Calculated properties

Task: estimate the PBE0-D3(BJ)//ωB97X-D3(BJ) result for the product complex of the gas-phase ligand exchange Co(tmeda)Cl2 + Al(CH3)3 → Co(tmeda)(CH3)Cl + Al(CH3)2Cl (quartet; tmeda: tetramethylethylenediamine) (remark: not checked against measurements).
Answer: relative enthalpy at 298 K (vs. separated reactants) -81.8 kJ mol⁻¹

Task: estimate the r2SCAN-D4//ωB97X-D3(BJ) result for the exit-channel complex of the gas-phase Ti(CH3)2F2 + Al(CH3)3 → Ti(CH3)3F + Al(CH3)2F ligand exchange (singlet state) (remark: not checked against measurements).
Answer: relative enthalpy at 298 K (vs. separated reactants) -94.8 kJ mol⁻¹